| crystal | space group | case | method | remark | result | experiment |
|---|---|---|---|---|---|---|
| SrWN3 | P1, #1 | - | G0W0 with spin-orbit coupling | - | computed Eg 1.9 eV | - |
| Ba2MnTeO6 | Fm-3m, #225 | - | Boltzmann equation in r²SCAN+U | - | off-diagonal share of the phonon thermal conductivity at room temperature in an r2SCAN+U BTE calculation 3.35 %; mean fractional linewidth ⟨Γ/ω⟩ at room temperature from the r2SCAN+U phonon Boltzmann equation 1.50 % | - |
| Sc2TeS2 | Immm, #71 | - | r²SCAN+rVV10 | - | mean atomic volume 25 Å³ per atom | - |
| Sc2TeO6 | P42/mnm, #136 | temperature: 300 | Boltzmann equation in r²SCAN | - | average lattice thermal conductivity at room temperature (r2SCAN) 18.31 W m-1 K-1; κ_lat along the lowest-conductivity axis (T = 300 K, BTE, r²SCAN) 18.11 W m-1 K-1; κL,max/κL,min at room temperature (r2SCAN, BTE) 1.03; mean ratio of phonon line width to phonon frequency at room temperature (DFT-BTE, r2SCAN) 1.17 %; off-diagonal fraction κOD/κL at room temperature (BTE, r2SCAN) 2.32 % | - |
| Cu2MgSnS4 | P-42m, #111 | - | r²SCAN | - | bulk modulus B 72 GPa | - |
| Ga2SiS | I-42d, #122 | - | r²SCAN | - | lattice thermal conductivity along the a axis at room temperature from the Boltzmann transport equation with r2SCAN 12.84 W m-1 K-1; lattice thermal conductivity along the b axis at room temperature (BTE, r2SCAN) 12.84 W m-1 K-1; κph ∥ c (300 K, BTE, r2SCAN) 13.38 W m-1 K-1; MFP below which phonons contribute 50% of κ_lat at room temperature (r²SCAN, BTE) 179.5 nm; κL (avg., isotopically pure, 300 K, r2SCAN-BTE) 13.21 W m-1 K-1; relative weight of four-phonon processes in the scattering of heat-conducting phonons at room temperature (r2SCAN Boltzmann transport) 9.2 % | - |
| HfTaSe | P4/nmm | - | r²SCAN+rVV10 | - | ρ 12.21 g cm⁻³; formation energy with respect to competing phases 44 meV atom⁻¹; cohesive energy (E_coh) 6.78 eV per atom; electronic DOS g(EF) 0.62 per eV per atom | - |
| half-Heusler ScPtSb(210) slab | - | - | r²SCAN | - | surface energy γ 1.5 J/m2 | - |
| ErThCo | P21/m | - | linear response in r²SCAN | - | electron-phonon coupling constant λ (r2SCAN) 0.45 | - |
| YCuSn2 | Cmcm, #63 | - | r²SCAN, from the optical spectrum | - | intraband plasma energy ħω_p 3.95 eV | - |
| cubic perovskite PbTiO3 | - | - | r²SCAN | - | shear modulus 103 GPa; elastic modulus (E) 263 GPa | PbTiO3 (P4mm): Young's modulus = 81 GPa (298 K) |
| YZr2Sn | Cmcm, #63 | - | r²SCAN, for the best-conducting or the mean polarisation | above a zero of ε1 at 0.43 eV that is too damped to count | ħω_p of the lowest plasmon (most conductive polarisation or polarisation average) 14.60 eV | - |
| La3Cu3Sb4 | I-43d, #220 | - | r²SCAN's bands fitted to HSE06's (with spin-orbit coupling) | - | band-gap energy of the bands employed, from HSE06 with spin-orbit coupling (SOC) 0.41 eV | - |
| Rb2InGe4As7 | P21/m, #11 | - | HSE06 | - | computed direct band gap 0.87 eV | - |
| FeCo6 | C2/m, #12 | - | Meep, on r²SCAN | - | wire-grid polarizer extinction ratio at 248 nm 18.5 dB; optical transmission through the wire-grid polarizer (WGP) at 248 nm 48 % | - |
| K2B4O7 | P-1, #2 | - | PBE0 | - | computed direct band gap 7.34 eV; ρ 2.46 g cm⁻³; formation energy with respect to competing phases -17 meV atom⁻¹ | - |